| crystal | symmetry | case | functional | remark | result |
|---|---|---|---|---|---|
| rhombohedral LaAlO3 | R-3c | Ca on La's site next to a vacancy of O | hybrid DFT (HSE06) | a level of Ca_La–v_O may be missing | pairing energy for Ca<sub>La</sub><sup>0</sup> + V<sub>O</sub><sup>+2</sup> ⇌ (Ca<sub>La</sub>-V<sub>O</sub>)<sup>+2</sup> (positive if bound) 0.20 eV; pairing energy for Ca<sub>La</sub><sup>-1</sup> + V<sub>O</sub><sup>+2</sup> ⇌ (Ca<sub>La</sub>-V<sub>O</sub>)<sup>+1</sup> (positive if bound) 0.43 eV; pairing energy for Ca<sub>La</sub><sup>-1</sup> + V<sub>O</sub><sup>+1</sup> ⇌ (Ca<sub>La</sub>-V<sub>O</sub>)<sup>0</sup> (positive if bound) 0.15 eV; pairing energy for Ca<sub>La</sub><sup>-1</sup> + V<sub>O</sub><sup>0</sup> ⇌ (Ca<sub>La</sub>-V<sub>O</sub>)<sup>-1</sup> (positive if bound) -0.07 eV |
| O6 Rh1 Sr1 Te1 | #149 | - | DFT (r2SCAN) | - | √⟨u_c²⟩ of Sr at 298 K 0.075 Å; u<sub>rms</sub> of Sr perpendicular to c at 298 K 0.092 Å; √⟨u_c²⟩ of Rh at 298 K 0.075 Å; u<sub>rms</sub> of Rh perpendicular to c at 298 K 0.060 Å; √⟨u_c²⟩ of Te at 298 K 0.075 Å; u<sub>rms</sub> of Te perpendicular to c at 298 K 0.060 Å |
| As2 Au1 Cu1 Sr2 | #187 | - | DFT (r2SCAN) | - | main component V<sub>zz</sub> of the EFG tensor at Au 52.8 ×10²¹ V/m²; EFG asymmetry parameter η at the Au site 0.00; Au NQCC (absolute value) 698 MHz; frequency of the uppermost Au NQR line 349 MHz |
| CrRh3Ga2 | P-3m1 | - | r2SCAN + SOC | - | anisotropy constant K 0.75 MJ/m³; magnetic anisotropy ΔE 0.38 meV per magnetic atom |
| amorphous Zr<sub>0.73</sub>Ni<sub>0.14</sub>Cu<sub>0.13</sub> | - | - | DFT (r2SCAN) | a learned potential made the glass | tensile modulus 53.332 GPa |
| BaPt2GeSb | P21/m | - | DFT (r2SCAN) | - | stiffness coefficient c<sub>46</sub> -16.6 GPa |
| Ni2RuPt3 | Cmmm | - | DFT (r2SCAN) | - | EFG asymmetry parameter η at the Ru site 0.43 |
| Au1 La4 Rh1 | #124 | - | DFT (r2SCAN) | - | intraband plasma frequency 2.58 eV; √⟨v_F²⟩ 2.88 ×10⁵ m/s; ρλ 22.9 ×10⁻¹⁶ Ω m²; min. plasma freq. 2.56 eV; Drude plasma energy (maximum over directions) 2.62 eV; electrical resistivity times electron mean free path (ρ·λ) for transport along the best axis 21.7 ×10⁻¹⁶ Ω m² |
| Br1 F2 Gd1 | #166 | - | r2SCAN + SOC | - | anisotropy constant K -0.60 MJ/m³; magnetic anisotropy ΔE -0.27 meV per magnetic atom |
| alpha-sodium metavanadate | - | temperature: 300 K | DFT (r2SCAN) | - | phononic part of the thermal conductivity 2.0 W/(m·K); phonon thermal conductivity of the isotopically pure crystal 2.0 W/(m·K); lattice thermal conductivity of a polycrystal with 100 nm grains 1.9 W/(m·K); phonon thermal diffusivity D<sub>ph</sub> 0.90 mm²/s; mode-heat-capacity-weighted average anharmonic linewidth as a percentage of frequency 5.3 |
| SrCaN4 | C2 | - | DFT (r2SCAN) | - | S<sub>vib</sub>(50 K) 7.2 J/(mol K) |
| hexagonal MoS<sub>2</sub>(0001)/hexagonal AlN(0001)A interface | - | - | r2SCAN+rVV10 | - | interface separation energy 0.72 J/m²; minimum interfacial distance 1.60 Å; dipole potential step across the interface 0.38 eV |